Simulation summary

pristine Ru(0001), reaction [C2H3O2]* + Ti(NMe2)4 → NMe2* + [C2H3O2]Ti(NMe2)3* (Ti(NMe2)4 = tetrakis(dimethylamido)titanium) at a full inhibitor layer of acetic acid (bound by AcOH → C2H3O2* + ½ H2; 7.6 per nm²), less one molecule per cell,, 10 Pa gas pressure, 1.57 nm² cell / transition-state theory on optB88-vdW//r2SCAN+rVV10 (remark: not checked against measurements; a chelated product may be lower; a product has no bond to the surface, and might desorb; the product can fall back, so it assumes a further step that takes 1 s; with estimated vibrations) / log10(net TOF / s⁻¹) at 150 °C, without competing reactions -26.7 / log10(net TOF / s⁻¹) at 250 °C, without competing reactions -22.9 / log10(net TOF / s⁻¹) at 350 °C, without competing reactions -21.6
SiOCH model surface of methylated a-SiO₂ (2.8 Si-CH₃/nm², 1.4 OH/nm²), reaction O-H* + Ru(chd)(CO)3 → O-Ru(CO)3(chd·H)* (Ru(chd)(CO)3 = tricarbonyl(1,3-cyclohexadiene)ruthenium) at a full inhibitor layer of (dimethylamino)trimethylsilane (bound by SiMe3(NMe2) + H* → SiC3H9* + C2H7N; 0.7 per nm²), 10 Pa gas pressure, 1.45 nm² cell / transition-state theory on HSE06-D3(BJ)//r2SCAN+rVV10 (remark: not checked against measurements; from a constrained structure, not a true saddle; one patch of a glass that a learned potential made; the final products' energy is unknown; the slab may have a lower form; with estimated vibrations) / log10(net TOF / s⁻¹) at 150 °C, without competing reactions -44.5 / log10(net TOF / s⁻¹) at 250 °C, without competing reactions -36.5 / log10(net TOF / s⁻¹) at 350 °C, without competing reactions -31.0
pristine W(110), reaction Hf(OiPr)4 → Hf(OiPr)3* + OiPr* (Hf(OiPr)4 = tetraisopropoxohafnium) at a full inhibitor layer of bis(dimethylamino)dimethylsilane (bound by SiMe2(NMe2)2 → SiC4H12N* + C2H6N*; 1.3 per nm²), 10 Pa gas pressure, 1.48 nm² cell / transition-state theory on rev-vdW-DF2//r2SCAN+rVV10 (remark: not checked against measurements; from a constrained structure, not a true saddle; the inhibitors move aside, over an unknown barrier; the product can fall back, so it assumes a further step that takes 1 s; with estimated vibrations) / log10(net TOF / s⁻¹) at 150 °C, without competing reactions -26.7 / log10(net TOF / s⁻¹) at 250 °C, without competing reactions -25.0 / log10(net TOF / s⁻¹) at 350 °C, without competing reactions -24.0
Si(100)-(2×1):Cl with one Cl per dimer atom, reaction SiH3Cl → SiH3* + Cl* (opening one of the surface's Si-Si bonds), 10 Pa gas pressure, 1.18 nm² cell / transition-state theory on rev-vdW-DF2//r2SCAN+rVV10 (remark: this method missed its lab check on sticking probabilities; the product can fall back, so it assumes a further step that takes 1 s; with estimated vibrations) / log10(net TOF / s⁻¹) at 150 °C, without competing reactions -31.7 / log10(net TOF / s⁻¹) at 250 °C, without competing reactions -28.0 / log10(net TOF / s⁻¹) at 350 °C, without competing reactions -25.6 / log10(net TOF / s⁻¹) at 450 °C, without competing reactions -23.8
native oxide of tungsten, modeled as amorphous WO₃ with 4.1 OH per nm², reaction [C2H5O]* + MoO2Cl2 → Cl* + [C2H5O]MoO2Cl at a full inhibitor layer of ethanol (bound by EtOH + OH* → C2H5O* + H2O; 3.4 per nm²), 10 Pa gas pressure, 1.46 nm² cell / transition-state theory on HSE06-D3(BJ)//r2SCAN+rVV10 (remark: not checked against measurements; from a constrained structure, not a true saddle; one patch of a glass that a learned potential made; the products lie above the transition state; with estimated vibrations) / log10(net TOF / s⁻¹) at 250 °C, without competing reactions -8.6 / log10(net TOF / s⁻¹) at 400 °C, without competing reactions -6.7 / log10(net TOF / s⁻¹) at 550 °C, without competing reactions -5.5
amorphous Si₃N₄ film surface with NH₂ and NH site densities of 4.3 and 4.3 nm⁻², respectively, reaction N-H* + Ru(cymene)(chd) → N-Ru(cymene)(chd·H)* (Ru(cymene)(chd) = (1,3-cyclohexadiene)(p-cymene)ruthenium) at a full inhibitor layer of acetic acid (bound by AcOH + NH2* → C2H3O2* + NH3; 4.3 per nm²), 10 Pa gas pressure, 1.16 nm² cell / transition-state theory on rev-vdW-DF2//r2SCAN+rVV10 (remark: not checked against measurements; a spectator ligand has slipped on or left its metal; its edge-sharing tetrahedra may be unusually reactive; one patch of a glass that a learned potential made; the product can fall back, so it assumes a further step that takes 1 s; the slab has a lower form; with estimated vibrations) / log10(net TOF / s⁻¹) at 150 °C, without competing reactions -31.0 / log10(net TOF / s⁻¹) at 250 °C, without competing reactions -27.9 / log10(net TOF / s⁻¹) at 350 °C, without competing reactions -25.8
clean TiN(100), reaction MoO2Cl2 → MoO2Cl* + Cl* at a full inhibitor layer of diethyl sulfide (bound by Et2S → C2H5S* + C2H5*; 2.2 per nm²), 10 Pa gas pressure, 1.78 nm² cell / transition-state theory on optB88-vdW//r2SCAN+rVV10 (remark: not checked against measurements; its electronic state is in doubt; the product can fall back, so it assumes a further step that takes 1 s; with estimated vibrations) / log10(net TOF / s⁻¹) at 250 °C, without competing reactions 2.0 / log10(net TOF / s⁻¹) at 400 °C, without competing reactions 1.8 / log10(net TOF / s⁻¹) at 550 °C, without competing reactions 1.6
amorphous HfO2 with 6.7 OH per nm², reaction [C4H10O3P]H* + HfI4 → [C4H10O3P]HfI3* + HI at a full inhibitor layer of butylphosphonic acid (bound by BuPO3H2 + OH* → PC4H10O3* + H2O; 3.3 per nm²), 1.19 nm² cell, gas at 10 Pa / transition-state theory on r2SCAN+rVV10 (remark: not checked against measurements; from a constrained structure, not a true saddle; one patch of a glass that a learned potential made; the top may be a constrained point on the way into the layer; with estimated vibrations) / log10(net TOF / s⁻¹) at 150 °C, without competing reactions 1.0 / log10(net TOF / s⁻¹) at 250 °C, without competing reactions 0.4 / log10(net TOF / s⁻¹) at 350 °C, without competing reactions 0.1
amorphous Al2O3 with 7.2 OH per nm², reaction O-H* + InCp → O-In* + CpH (InCp = (cyclopentadienyl)indium), 1.11 nm² cell, gas at 10 Pa / transition-state theory on rev-vdW-DF2//r2SCAN+rVV10 (remark: this method missed its lab check on sticking probabilities; one patch of a glass that a learned potential made; the adsorbed molecule has a nearly broken bond; the slab has a lower form) / log10(net TOF / s⁻¹) at 150 °C, without competing reactions 1.5 / log10(net TOF / s⁻¹) at 250 °C, without competing reactions 1.3 / log10(net TOF / s⁻¹) at 350 °C, without competing reactions 1.1 / log10(net TOF / s⁻¹) at 450 °C, without competing reactions 1.1
pristine Cu(111), reaction HfCp(NMe2)3 → C11H22HfN3* + H* (by C-H scission; HfCp(NMe2)3 = (cyclopentadienyl)tris(dimethylamido)hafnium) at a full inhibitor layer of acetic acid (bound by AcOH → C2H3O2* + ½ H2; 6.7 per nm²), 10 Pa gas pressure, 1.48 nm² cell / transition-state theory on r2SCAN+rVV10 (remark: not checked against measurements; a product has no bond to the surface, and might desorb; assumes that the H is carried off; the inhibitors move aside, over an unknown barrier; with estimated vibrations) / log10(net TOF / s⁻¹) at 150 °C, without competing reactions -22.0 / log10(net TOF / s⁻¹) at 250 °C, without competing reactions -18.3 / log10(net TOF / s⁻¹) at 350 °C, without competing reactions -15.8
pristine Mo(110), reaction tBuCOOH → C5H9O* + O* + H* (in which further bonds part too; tBuCOOH = pivalic acid), 10 Pa gas pressure, 1.12 nm² cell / transition-state theory on r2SCAN+rVV10 (remark: this method missed its lab check on sticking probabilities; other bonds change too) / log10(net TOF / s⁻¹) at 150 °C, without competing reactions 4.4 / log10(net TOF / s⁻¹) at 250 °C, without competing reactions 4.4 / log10(net TOF / s⁻¹) at 350 °C, without competing reactions 4.3 / log10(net TOF / s⁻¹) at 450 °C, without competing reactions 4.3
amorphous InGaZnO4 with 6.9 OH per nm², reaction O-H* + Ru(tmm)(CO)3 → O-Ru(CO)3(tmm·H)* (Ru(tmm)(CO)3 = tricarbonyl(trimethylenemethane)ruthenium) at a full inhibitor layer of (dimethylamino)trimethylsilane (bound by SiMe3(NMe2) + H* → SiC3H9* + C2H7N; 3.4 per nm²), 1.16 nm² cell, gas at 10 Pa / transition-state theory on optB88-vdW//r2SCAN+rVV10 (remark: not checked against measurements; a surface atom is drawn up, over an unknown barrier; from a constrained structure, not a true saddle; one patch of a glass that a learned potential made; the final products' energy is unknown; the slab has a lower form; with estimated vibrations) / log10(net TOF / s⁻¹) at 150 °C, without competing reactions -33.2 / log10(net TOF / s⁻¹) at 250 °C, without competing reactions -27.0 / log10(net TOF / s⁻¹) at 350 °C, without competing reactions -22.8